Computed values

## SnRhMn [P6<sub>3</sub>/mmc, hexagonal]
DFT-r2SCAN results
ω<sub>p</sub>: 5.78 eV
square root of the mean-square Fermi velocity: 7.45 ×10⁵ m/s
resistivity–mean free path product (ρλ): 11.3 ×10⁻¹⁶ Ω m²
minimum plasma energy ħω_p: 5.67 eV
largest principal value of ω<sub>p</sub>: 6.00 eV
ρλ product along the best axis: 9.93 ×10⁻¹⁶ Ω m²